DFT results

PET-MAD-S 1.6+D3(BJ) (machine-learned potential) predicts that a nanosheet of Ga₄TeSeS₂ has a highest zone-centre vibration of the computed cell of 341.1 cm⁻¹ and an energy of mixing from Ga2SeS and Ga2TeS as such sheets of 9.195 meV/atom. r²SCAN predicts that the Na(Ca) defect (11-fold site) in rhombohedral Ca₂Pd₃Sn₂ in R3m, #160 (12.5% Na substitution) has a density of states within about 0.4 eV of the Fermi level of 0.487 states/eV per atom. r²SCAN predicts that Bi substituting for Te in stannite Cu2CdSiTe4 in I-42m (1 in 16) has a substitution energy of 1.4 eV. PBEsol gives the (010) surface of In2Al3As5 in Cm (4.1 Å film) an electron affinity of 3.7 eV. rSCAN gives orthorhombic CaPbSn₂O₆ in Amm2, #38 a theoretical widest gap near the Fermi level of 2.309 eV and a theoretical gap between filled and empty levels of 2.309 eV. LDA predicts that the (11-20) surface of MgNi4P2 in R-3m (7.5 Å film) has a work function of 4.5 eV. r²SCAN gives Pb substituting for Si in Sc3SiC in Pm-3m (1 in 8) a substitution energy of -0.2 eV. PBEsol gives the Br(O) defect (site 1 of 3) in tetragonal Ba₂YFe₃O₈ in P4/mmm, #123 (12.5% Br substitution) (remark: not the ground state) a density of states within about 0.4 eV of the Fermi level of 0.463 states/eV per atom, a spin polarisation near the Fermi level of -61.21 %, a net spin moment of the cell of 10.9 μB and a largest spin moment on one atom of 3.146 μB. PBEsol gives the Y(Cu)⁰ defect (9-fold site) in orthorhombic YCu₂Zn in Pnma, #62 (supercell size: 32 atoms) a density of states within about 0.4 eV of the Fermi level of 0.540 states/eV per atom. r²SCAN predicts that Zn substituting for Cu in Ag3CuF8 in R-3m (1 in 4) has a lattice constant a of 7.451 Å, a lattice constant c of 9.470 Å, a mean distance from the doped site to its 6 nearest neighbours of 2.016 Å and a change in volume per atom of 0.054 %. r²SCAN predicts that a rhombohedral Cu₃Al₄(112̄0) slab in R3m, #160 (5.5 Å slab) (remark: doubtful: the cells may differ in a second way, such as a distortion that only some of them made, so their differences needn't come from the stated change) has a mean distance to the nearest neighbour of 2.472 Å, a distance between the film's outermost nuclei of 4.234 Å and a shortest distance between two atoms of 2.415 Å. HSE06 predicts that orthorhombic Au₃Cu₂ in Immm, #71 (remark: doubtful: it includes the strain energy of another functional's geometry) has a formation energy of -0.1 eV/atom. vdW-DF-cx predicts that the V(O)⁰ defect in rhombohedral AgNCO in R3̄, #148 (24 atoms per supercell, pure elements as reference) has a formation energy of 0.5 eV. r²SCAN gives orthorhombic Ti₅C₄N in Immm, #71 a theoretical band gap of 0.0 eV. r²SCAN+rVV10 predicts that the Pt(Ni) defect (next to 7 Ni and 5 Ti) in orthorhombic Ti₂Ni₃ in Cmcm, #63 (8.33% Pt substitution) has a density of states within about 0.4 eV of the Fermi level of 0.709 states/eV per atom. r²SCAN gives a neutral Sn-on-Pt antisite in Ta6PtSn in Pm-3 (32-atom cell) a density of states within about 0.4 eV of the Fermi level of 0.957 states/eV per atom. HSE06 predicts that the (010) surface of BiInO3 in Pna21 (8.4 Å film) has an electron affinity of 2.6 eV. r²SCAN+D3(BJ) gives the V(Au)⁰ defect in orthorhombic BaAuSn in Imm2, #44 (supercell size: 24 atoms) a density of states within about 0.4 eV of the Fermi level of 0.281 states/eV per atom. PBEsol gives the V(Zr)⁰ defect in tetragonal ScZrTiAl in P4/nmm, #129 (32 atoms per supercell, pure elements as reference) a formation energy of 2.6 eV. optPBE-vdW gives orthorhombic K₃NbSe₂Te₂ in Fmm2, #42 a mean electron effective mass of 0.97 m_e. BEEF-vdW predicts that PdRh2PtAg2 in C2/m has a density of states within about 0.4 eV of the Fermi level of 1.357 states/eV per atom and an energy of mixing from RhPtAg and PdRhAg in the P2/m structure of -1.961 meV/atom. HSE06 predicts that the V(Sn)⁰ defect in tetragonal Ag₆SnSb in P4/mmm, #123 (32 atoms per supercell, pure elements as reference) (remark: doubtful: it includes the strain energy of another functional's geometry) has a formation energy of 0.8 eV. HSE06+D3(BJ) predicts that the B(S) defect in monoclinic LaCu₂Bi₂S₂O₄ in C2/m, #12 (1 of 8 replaced) has a density of states within about 0.4 eV of the Fermi level of 0.131 states/eV per atom. HSE06 predicts that the Zr(Ga) defect in ZnGa₂O₄ spinel (1 of 8 replaced) has a theoretical widest gap near the Fermi level of 3.908 eV and a theoretical gap between filled and empty levels of 0.000 eV.